[DFT-r2SCAN] Sc₃In₂AlN₆ in Pmm2, Ti-for-Sc substitution (TiSc) (site 2 of 3), 1 of 12 replaced: unit-cell edge length a = 3.152 Å, length of lattice vector b = 4.500 Å, c lattice constant = 9.512 Å, average of the 6 shortest interatomic distances from the doping site = 2.155 Å, volume change per atom = -0.753 %